DFT results

the AuGaS$_{2}$ (010) surface (Cc, No. 9) (12.6 Å thick film) was studied in rev-vdW-DF2, where its ionisation energy equals 5.90 eV.
Pt substituting for Si in SiO2 (I-42d) (1 in 16) was studied in SCAN0 (remark: doubtful), where its calculated largest gap near E$_{F}$ equals 3.470 eV. Experimentally, undoped SiO2 (phase not stated) has a band gap of 9.0 eV (indirect).
the Ca$_{2}$CuF$_{8}$ (100) surface (C2/m, No. 12) (4.4 Å thick film) was studied in PBEsol+D3(BJ) (remark: doubtful: it includes the strain energy of another functional's geometry), where its γ$_{surf}$ equals 0.81 J/m².
A neutral In vacancy (next to 3 Cu, 6 In and 2 Ni) in NiCuIn3 (P3m1) (30-atom cell, from the pure elements) was studied in optPBE-vdW (remark: doubtful: it includes the strain energy of another functional's geometry), where its energy of formation equals 0.21 eV.